At the r2SCAN level, a Ga atom (bonded to 4 O; 3.31 Å from the defect) at an O vacancy (charge 0; the missing O was bonded to 2 In, 1 Ga and 1 Zn; nearest metals Ga at 1.5 Å, Zn at 2.2 Å, In at 2.3 Å, In at 2.8 Å and Ga at 3.3 Å) in non-crystalline InGaZnO$_4$ formed by cooling at 270 kelvin per picosecond (remark: not checked against measurements; a learned potential made the glass; with the core hole its sign may differ) shows an initial-state Ga 1s core-level shift (CLS) from the mean Ga binding energy in the defect-free film of 0.00 eV and a Ga 1s binding energy shift without final-state effects, relative to the same atom in the absence of the defect of -0.02 eV.